Calculations on N(CH3)3 adsorbed on the Al/Co termination of CoAl(110) with r²SCAN+rVV10//rev-vdW-DF2 (remark: the same calculation in rev-vdW-DF2 missed its lab check on binding energies; the slab's lower magnetic state isn't used) yield a harmonic free energy of adsorption at 10 Pa (200 °C) of 0.30 eV, a harmonic free energy of adsorption at 10 Pa (300 °C) of 0.55 eV and a harmonic free energy of adsorption at 10 Pa (400 °C) of 0.79 eV.

Calculations on adsorbed SiBr3Cl on Si-terminated C54-TiSi2(111) with optB88-vdW//rev-vdW-DF2 (remark: the same calculation in rev-vdW-DF2 missed its lab check on binding energies) yield a harmonic free energy of adsorption at 10 Pa (200 °C) of 0.72 eV, a harmonic free energy of adsorption at 10 Pa (300 °C) of 0.98 eV and a harmonic free energy of adsorption at 10 Pa (400 °C) of 1.23 eV.

Calculations on AlH2Cp adsorbed on Al-terminated Al3Ti(110) with rev-vdW-DF2 (remark: this method missed its lab check on binding energies) yield a harmonic free energy of adsorption at 10 Pa (200 °C) of -0.86 eV, a harmonic free energy of adsorption at 10 Pa (300 °C) of -0.58 eV and a harmonic free energy of adsorption at 10 Pa (400 °C) of -0.30 eV.

Calculations on CH3I on tetragonal WSi2(112) with Si termination with r²SCAN+rVV10//rev-vdW-DF2 (remark: the same calculation in rev-vdW-DF2 missed its lab check on binding energies) yield a harmonic free energy of adsorption at 10 Pa (200 °C) of 0.49 eV, a harmonic free energy of adsorption at 10 Pa (300 °C) of 0.71 eV and a harmonic free energy of adsorption at 10 Pa (400 °C) of 0.92 eV.

Calculations on SiCl3OC(CH3)(CHC(CH3)(O))* on Si-terminated IrSi(011) (b < a < c setting) with optB88-vdW//rev-vdW-DF2 (remark: the same calculation in rev-vdW-DF2 missed its lab check on binding energies; a lower, chelated state may have been missed) yield a harmonic free energy of adsorption at 10 Pa (200 °C) of -0.83 eV, a harmonic free energy of adsorption at 10 Pa (300 °C) of -0.52 eV and a harmonic free energy of adsorption at 10 Pa (400 °C) of -0.21 eV.

Calculations on CH2NH on Pt(111) with optB88-vdW//rev-vdW-DF2 (remark: the same calculation in rev-vdW-DF2 missed its lab check on binding energies) yield a harmonic free energy of adsorption at 10 Pa (200 °C) of -0.07 eV, a harmonic free energy of adsorption at 10 Pa (300 °C) of 0.21 eV and a harmonic free energy of adsorption at 10 Pa (400 °C) of 0.49 eV.

Calculations on WOF4 adsorbed on W(110) with RPBE//rev-vdW-DF2 (remark: the same calculation in rev-vdW-DF2 missed its lab check on binding energies) yield a harmonic free energy of adsorption at 10 Pa (200 °C) of -0.09 eV, a harmonic free energy of adsorption at 10 Pa (300 °C) of 0.18 eV and a harmonic free energy of adsorption at 10 Pa (400 °C) of 0.45 eV.

With optB88-vdW//rev-vdW-DF2, we obtain for Al(CH3CH(CH2)CH3)2(CH3) adsorbed on Al-terminated γ-TiAl(110) (remark: the same calculation in rev-vdW-DF2 missed its lab check on binding energies) a harmonic free energy of adsorption at 10 Pa (200 °C) of 0.33 eV, a harmonic free energy of adsorption at 10 Pa (300 °C) of 0.65 eV and a harmonic free energy of adsorption at 10 Pa (400 °C) of 0.96 eV.

With r²SCAN+rVV10//rev-vdW-DF2, we obtain for cod adsorbed on Ir(211) (cod: 1,5-cyclooctadiene) (remark: the same calculation in rev-vdW-DF2 missed its lab check on binding energies) a harmonic free energy of adsorption at 10 Pa (200 °C) of -2.34 eV, a harmonic free energy of adsorption at 10 Pa (300 °C) of -2.04 eV and a harmonic free energy of adsorption at 10 Pa (400 °C) of -1.75 eV.

With RPBE//rev-vdW-DF2, we obtain for SiH3F adsorbed on the Co/Si termination of CoSi(100) (remark: the same calculation in rev-vdW-DF2 missed its lab check on binding energies; some starts fell apart, so it may be short-lived) a harmonic free energy of adsorption at 10 Pa (200 °C) of 0.53 eV, a harmonic free energy of adsorption at 10 Pa (300 °C) of 0.77 eV and a harmonic free energy of adsorption at 10 Pa (400 °C) of 1.00 eV.

Calculations on H2O adsorbed on the Si-terminated (10-11) surface of hexagonal MoSi2 with optB88-vdW//rev-vdW-DF2 (remark: the same calculation in rev-vdW-DF2 missed its lab check on binding energies) yield a harmonic free energy of adsorption at 10 Pa (200 °C) of 0.74 eV, a harmonic free energy of adsorption at 10 Pa (300 °C) of 0.96 eV and a harmonic free energy of adsorption at 10 Pa (400 °C) of 1.18 eV.

With optB88-vdW//rev-vdW-DF2, we obtain for AlH(CH3)2 adsorbed on Al-terminated θ-CuAl2(001) (remark: the same calculation in rev-vdW-DF2 missed its lab check on binding energies) a harmonic free energy of adsorption at 10 Pa (200 °C) of -0.27 eV, a harmonic free energy of adsorption at 10 Pa (300 °C) of -0.01 eV and a harmonic free energy of adsorption at 10 Pa (400 °C) of 0.24 eV.

Calculations on CH3NC(CH3)NCH2 on the Sc/Si-terminated ScSi(010) surface (c < a < b setting) with RPBE//rev-vdW-DF2 (remark: the same calculation in rev-vdW-DF2 missed its lab check on binding energies; the program warned about an electronic state) yield a harmonic free energy of adsorption at 10 Pa (200 °C) of -0.75 eV, a harmonic free energy of adsorption at 10 Pa (300 °C) of -0.46 eV and a harmonic free energy of adsorption at 10 Pa (400 °C) of -0.16 eV.

With rev-vdW-DF2, we obtain for AlH3 adsorbed on Mo(110) (remark: this method missed its lab check on binding energies; some starts fell apart, so it may be short-lived) a harmonic free energy of adsorption at 10 Pa (200 °C) of -1.99 eV, a harmonic free energy of adsorption at 10 Pa (300 °C) of -1.76 eV and a harmonic free energy of adsorption at 10 Pa (400 °C) of -1.52 eV.

Calculations on HBr* on the N-terminated ε-TaN(10-11) surface with RPBE//rev-vdW-DF2 (remark: the same calculation in rev-vdW-DF2 missed its lab check on binding energies) yield a harmonic free energy of adsorption at 10 Pa (200 °C) of 0.75 eV, a harmonic free energy of adsorption at 10 Pa (300 °C) of 0.97 eV and a harmonic free energy of adsorption at 10 Pa (400 °C) of 1.18 eV.

Calculations on AlH2Cl adsorbed on Al/Rh-terminated RhAl(110) with RPBE//rev-vdW-DF2 (remark: the same calculation in rev-vdW-DF2 missed its lab check on binding energies) yield a harmonic free energy of adsorption at 10 Pa (200 °C) of -1.41 eV, a harmonic free energy of adsorption at 10 Pa (300 °C) of -1.17 eV and a harmonic free energy of adsorption at 10 Pa (400 °C) of -0.94 eV.

With optB88-vdW//rev-vdW-DF2, we obtain for Al(Me-amd)I2 adsorbed on Al/Ir-terminated IrAl(110) (Me-amd: N,N'-dimethylacetamidinate) (remark: the same calculation in rev-vdW-DF2 missed its lab check on binding energies; an adsorbate has partly split; some starts fell apart, so it may be short-lived) a harmonic free energy of adsorption at 10 Pa (200 °C) of -0.86 eV, a harmonic free energy of adsorption at 10 Pa (300 °C) of -0.51 eV and a harmonic free energy of adsorption at 10 Pa (400 °C) of -0.16 eV.

With optB88-vdW//rev-vdW-DF2, we obtain for Si-terminated PtSi(011) slab (axes b < a < c) carrying adsorbed SiF2I2 (remark: the same calculation in rev-vdW-DF2 missed its lab check on binding energies) a harmonic free energy of adsorption at 10 Pa (200 °C) of 0.71 eV, a harmonic free energy of adsorption at 10 Pa (300 °C) of 0.97 eV and a harmonic free energy of adsorption at 10 Pa (400 °C) of 1.23 eV.

With r²SCAN+rVV10//rev-vdW-DF2, we obtain for PF3 on Co(0001) (remark: the same calculation in rev-vdW-DF2 missed its lab check on binding energies) a harmonic free energy of adsorption at 10 Pa (200 °C) of -0.51 eV, a harmonic free energy of adsorption at 10 Pa (300 °C) of -0.26 eV and a harmonic free energy of adsorption at 10 Pa (400 °C) of -0.01 eV.

Calculations on CuCl on Cu(111) with rev-vdW-DF2 (remark: this method missed its lab check on binding energies) yield a harmonic free energy of adsorption at 10 Pa (200 °C) of -1.27 eV, a harmonic free energy of adsorption at 10 Pa (300 °C) of -1.04 eV and a harmonic free energy of adsorption at 10 Pa (400 °C) of -0.81 eV.

Calculations on CH3CH(CH3)CH(CH3)CH3 adsorbed on Ru(10-15) with rev-vdW-DF2 (remark: this method missed its lab check on binding energies) yield a harmonic free energy of adsorption at 10 Pa (200 °C) of 0.30 eV, a harmonic free energy of adsorption at 10 Pa (300 °C) of 0.56 eV and a harmonic free energy of adsorption at 10 Pa (400 °C) of 0.81 eV.

With rev-vdW-DF2, we obtain for AlH2(MeCp) adsorbed on Al/Sc-terminated Al3Sc(111) (remark: this method missed its lab check on binding energies; some starts fell apart, so it may be short-lived) a harmonic free energy of adsorption at 10 Pa (200 °C) of -0.41 eV, a harmonic free energy of adsorption at 10 Pa (300 °C) of -0.13 eV and a harmonic free energy of adsorption at 10 Pa (400 °C) of 0.14 eV.

With r²SCAN+rVV10//rev-vdW-DF2, we obtain for HCN adsorbed on Si/Ti-terminated Ti5Si3(0001) (remark: the same calculation in rev-vdW-DF2 missed its lab check on binding energies; run without spin, with rev-vdW-DF2's change with spin added; the program warned about an electronic state) a harmonic free energy of adsorption at 10 Pa (200 °C) of -3.14 eV, a harmonic free energy of adsorption at 10 Pa (300 °C) of -2.87 eV and a harmonic free energy of adsorption at 10 Pa (400 °C) of -2.61 eV.

With rev-vdW-DF2, we obtain for SiO adsorbed on the Al/Ni termination of NiAl(110) (remark: this method missed its lab check on binding energies) a harmonic free energy of adsorption at 10 Pa (200 °C) of -1.03 eV, a harmonic free energy of adsorption at 10 Pa (300 °C) of -0.79 eV and a harmonic free energy of adsorption at 10 Pa (400 °C) of -0.55 eV.

With optB88-vdW//rev-vdW-DF2, we obtain for AlH(CH3)Cl adsorbed on the Al-terminated RuAl(100) surface (remark: the same calculation in rev-vdW-DF2 missed its lab check on binding energies) a harmonic free energy of adsorption at 10 Pa (200 °C) of -0.89 eV, a harmonic free energy of adsorption at 10 Pa (300 °C) of -0.61 eV and a harmonic free energy of adsorption at 10 Pa (400 °C) of -0.33 eV.

Calculations on SiI4 on CsCl-structured RuSi(110), mixed Ru/Si termination with optB88-vdW//rev-vdW-DF2 (remark: the same calculation in rev-vdW-DF2 missed its lab check on binding energies; a pose with a barely broken bond is lower; some starts fell apart, so it may be short-lived) yield a harmonic free energy of adsorption at 10 Pa (200 °C) of -0.04 eV, a harmonic free energy of adsorption at 10 Pa (300 °C) of 0.22 eV and a harmonic free energy of adsorption at 10 Pa (400 °C) of 0.47 eV.

With optB88-vdW//rev-vdW-DF2, we obtain for adsorbed HF on Ni–Si-terminated NiSi(010) (lattice constants ordered b < a < c) (remark: the same calculation in rev-vdW-DF2 missed its lab check on binding energies) a harmonic free energy of adsorption at 10 Pa (200 °C) of 0.70 eV, a harmonic free energy of adsorption at 10 Pa (300 °C) of 0.88 eV and a harmonic free energy of adsorption at 10 Pa (400 °C) of 1.06 eV.

Calculations on atomic I adsorbed on Al-terminated Al3Ta(110) with rev-vdW-DF2 (remark: this method missed its lab check on binding energies) yield a harmonic free energy of adsorption at 10 Pa (200 °C) of -1.92 eV, a harmonic free energy of adsorption at 10 Pa (300 °C) of -1.72 eV and a harmonic free energy of adsorption at 10 Pa (400 °C) of -1.51 eV.

Calculations on NbCp(CO)4 adsorbed on Si-terminated NbSi2(10-12) with rev-vdW-DF2 (remark: this method missed its lab check on binding energies; some starts fell apart, so it may be short-lived) yield a harmonic free energy of adsorption at 10 Pa (200 °C) of -0.06 eV, a harmonic free energy of adsorption at 10 Pa (300 °C) of 0.25 eV and a harmonic free energy of adsorption at 10 Pa (400 °C) of 0.57 eV.

With r²SCAN+rVV10//rev-vdW-DF2, we obtain for HCHO adsorbed on the Si-terminated TaSi2(10-12) surface (remark: the same calculation in rev-vdW-DF2 missed its lab check on binding energies; the surface itself rearranges) a harmonic free energy of adsorption at 10 Pa (200 °C) of -0.84 eV, a harmonic free energy of adsorption at 10 Pa (300 °C) of -0.57 eV and a harmonic free energy of adsorption at 10 Pa (400 °C) of -0.31 eV.

With rev-vdW-DF2, we obtain for SiI3N(C(CH3)(NCH(CH3)2))(CH(CH3)2) adsorbed on Ni-terminated δ-Ni2Si(100) (axes b < a < c) (remark: this method missed its lab check on binding energies; a lower, chelated state may have been missed) a harmonic free energy of adsorption at 10 Pa (200 °C) of -0.35 eV, a harmonic free energy of adsorption at 10 Pa (300 °C) of -0.02 eV and a harmonic free energy of adsorption at 10 Pa (400 °C) of 0.31 eV.

With r²SCAN+rVV10//rev-vdW-DF2, we obtain for NO adsorbed on the Si-terminated CoSi2(111) surface (remark: the same calculation in rev-vdW-DF2 missed its lab check on binding energies) a harmonic free energy of adsorption at 10 Pa (200 °C) of -0.44 eV, a harmonic free energy of adsorption at 10 Pa (300 °C) of -0.18 eV and a harmonic free energy of adsorption at 10 Pa (400 °C) of 0.08 eV.